Computed values

Ga3SbSe3 in R3m / G0W0@r²SCAN (with r²SCAN's spin-orbit coupling added) / theoretical lowest direct G₀W₀ quasiparticle gap including SOC 1.15 eV / theoretical energy of the minimum direct gap above Eg in G₀W₀ with SO coupling 0.19 eV